Simulation summary

Compound, System, Method, Remark, Result
Mo(HF)N* dissociation to MoN* + HF* on β-Mo2N(001) (Mo/N termination), -, rev-vdW-DF2, this method missed its lab check, activation barrier relative to the adsorbed reactant 0.29 eV
cleavage reaction N2H4(a) → 2 NH2(a) on the NH-covered Ir(111) facet (3.9 NH per square nanometre), A = 1.03 nm², rev-vdW-DF2, this method missed its lab check on clean surfaces' barriers; the layer has a lower arrangement that the search missed; the search may have missed a lower arrangement of the layer, activation barrier relative to the adsorbed reactant 0.37 eV; ETS − E(separately adsorbed products) 1.19 eV; difference in gas-referenced transition-state energy between the covered and clean surfaces (covered − clean) 0.63 eV
reaction cyclo[CH(CH(CH3)2)CH2CH2CH(CH3)CH2CH2]* → cyclo[C(CH(CH3)2)CH2CH2CH(CH3)CH2CH2]* + H* on Ru(10-15), -, r2SCAN+rVV10//rev-vdW-DF2, the same calculation in rev-vdW-DF2 missed its lab check, activation barrier relative to the adsorbed reactant 0.71 eV; TS energy vs. gas-phase reactant -0.99 eV
HCO* → CO* + H* on the Mo/Si-terminated (110) surface of tetragonal MoSi2, -, rev-vdW-DF2, this method missed its lab check, activation barrier relative to the adsorbed reactant 1.04 eV
formation of SiH3SiH2* and SiH3* from Si3H8* on the Ni/Si-terminated (111) facet of NiSi already carrying 2.6 Si adatoms per nm², A = 1.16 nm², rev-vdW-DF2, this method missed its lab check on clean surfaces' barriers; DFT didn't follow the whole path, activation barrier relative to the adsorbed reactant 0.55 eV; ETS − E(separately adsorbed products) 1.54 eV; TS energy vs. gas-phase reactant 0.03 eV; difference in gas-referenced transition-state energy between the covered and clean surfaces (covered − clean) 0.10 eV
reaction Al(CH3CH(CH2)CH3)I2* → Al(CH3CH(CH2)CH3)I* + I* on Al-terminated θ-CuAl2(001), -, rev-vdW-DF2, this method missed its lab check, activation barrier relative to the adsorbed reactant 0.18 eV; TS energy vs. gas-phase reactant -1.92 eV
reaction TiCpCl3* → TiCpCl2* + Cl* on Si-terminated C49-TiSi2(021) (axes a < c < b), -, optB88-vdW//rev-vdW-DF2, the same calculation in rev-vdW-DF2 missed its lab check; DFT didn't follow the whole path, activation barrier relative to the adsorbed reactant 0.16 eV; TS energy vs. gas-phase reactant -0.38 eV
the reaction Al(N(CH3)2)(acac)* → Al(N(CH3)2)* + acac* on Al/Ir-terminated IrAl(110), acac: acetylacetonate, RPBE//rev-vdW-DF2, the saddle has no imaginary mode on a rigid slab; the surface itself rearranges; a much lower path may exist; DFT didn't follow the whole path, activation barrier relative to the adsorbed reactant 2.20 eV
reaction Ru(tmm)* → Ru(CH2C(CH)CH2)* + H* on Al-terminated RuAl(100), tmm: trimethylenemethane, RPBE//rev-vdW-DF2, "the barrier may be too low, as DFT didn't follow the whole path", activation barrier relative to the adsorbed reactant 1.77 eV
H transfer from adsorbed SiH3N(C(CH3)(NCH(CH3)2))(CH(CH3)2) to the Co/Si-terminated CoSi(100) surface (forming SiH2N(C(CH3)(NCH(CH3)2))(CH(CH3)2)* and H*), -, RPBE//rev-vdW-DF2, it probably has a faster way to split, activation barrier relative to the adsorbed reactant 0.27 eV; TS energy vs. gas-phase reactant 0.03 eV
the reaction AlH2* → AlH* + H* on Cu(111), -, optB88-vdW//rev-vdW-DF2, the same calculation in rev-vdW-DF2 missed its lab check, activation barrier relative to the adsorbed reactant 0.07 eV
the reaction SiH2OC(CH3)(CHC(CH3)(O))* → acac* + SiH2* on Mo(321), acac: acetylacetonate, RPBE//rev-vdW-DF2, -, activation barrier relative to the adsorbed reactant 0.32 eV
the reaction CCHCHCHC* → CCHCHCC* + H* on Al/Rh-terminated RhAl(110), -, RPBE//rev-vdW-DF2, -, activation barrier relative to the adsorbed reactant 1.94 eV
the reaction CH3CH* → CH3C* + H* on Si-terminated TaSi2(10-12), -, r2SCAN+rVV10//rev-vdW-DF2, the same calculation in rev-vdW-DF2 missed its lab check, activation barrier relative to the adsorbed reactant 0.47 eV
the reaction CH2NH2* → CH2NH* + H* on Si-terminated tetragonal WSi2(112), -, RPBE//rev-vdW-DF2, -, activation barrier relative to the adsorbed reactant 1.11 eV
Ta(NH2)Cl5* isomerization to Ta(HCl)(NH)Cl4* on ε-TaN(10-11) (N termination), -, r2SCAN+rVV10//rev-vdW-DF2, "the same calculation in rev-vdW-DF2 missed its lab check; the barrier may be too low, as DFT didn't follow the whole path", activation barrier relative to the adsorbed reactant 2.00 eV
the reaction RhCl2* → RhCl* + Cl* on Rh(211) precovered with 5.6 CO per nm², 1.07 nm² cell, optB88-vdW//rev-vdW-DF2, the same calculation in rev-vdW-DF2 missed its lab check on clean surfaces' barriers, activation barrier relative to the adsorbed reactant 0.43 eV; ETS − E(separately adsorbed products) 0.34 eV; difference in gas-referenced transition-state energy between the covered and clean surfaces (covered − clean) 0.73 eV
reaction (Cp)* → CHCHCHCHCH* on N/Ti-terminated TiN(100), -, optB88-vdW//rev-vdW-DF2, the same calculation in rev-vdW-DF2 missed its lab check, activation barrier relative to the adsorbed reactant 2.40 eV
the reaction Al(CH3CH(CH2)CH3)(acac)* → Al(acac)* + CH3CH(CH2)CH3* on Al/Co-terminated CoAl(110), acac: acetylacetonate, rev-vdW-DF2, this method missed its lab check; the program warned about an electronic state; an earlier saddle may be higher, activation barrier relative to the adsorbed reactant 0.69 eV
HCN* → CN* + H* on Co/Si-terminated CoSi2(110), -, optB88-vdW//rev-vdW-DF2, the same calculation in rev-vdW-DF2 missed its lab check, activation barrier relative to the adsorbed reactant 0.90 eV; TS energy vs. gas-phase reactant -0.48 eV
the reaction Ni(NO)* → Ni* + NO* on Ni(111), -, r2SCAN+rVV10//rev-vdW-DF2, the same calculation in rev-vdW-DF2 missed its lab check; a ligand is bound by another atom than usual, activation barrier relative to the adsorbed reactant 0.24 eV
decomposition of surface-bound BHBr to surface-bound BBr and hydrogen adatom on W(110), -, optB88-vdW//rev-vdW-DF2, the same calculation in rev-vdW-DF2 missed its lab check, activation barrier relative to the adsorbed reactant 0.31 eV
elementary step Al(Me-amd)(CH3)2* → Al(CH3)2* + Me-amd* on the Al/Ni-terminated NiAl (110) facet, "Me-amd: N,N'-dimethylacetamidinate", rev-vdW-DF2, this method missed its lab check, activation barrier relative to the adsorbed reactant 0.32 eV; TS energy vs. gas-phase reactant -1.05 eV
N(CH3)2* + SiBr3* formation from SiBr3N(CH3)2* on the (210) plane of TiSi with a terminating Si layer (unit cell edges b < c < a), -, optB88-vdW//rev-vdW-DF2, the same calculation in rev-vdW-DF2 missed its lab check, activation barrier relative to the adsorbed reactant 1.12 eV; TS energy vs. gas-phase reactant -0.03 eV